Compound; Space group; System; Method; Result
(010)-oriented Mg₂BaS₃ surface; Immm; 12.9 Å film; r²SCAN; surface energy per unit area 0.5 J/m2
Zr₂Hf₃S₈Te₂; -; point defect Ti_Zr (next to 6 S) in a sheet, 1 in 4; GGA-PBEsol; work function Φ 5.2 eV
CuNiRhTa; I4̄m2; point defect Ru_Rh, 20% Ru; WC; electronic density of states near the Fermi level (within about 0.4 eV) 0.508 states/eV per atom
BaCN2; R-3c; B substituting for C, 1 in 12; AM05; "M_tot per cell 1 Bohr magnetons; largest on-site spin moment 0.182 Bohr magnetons"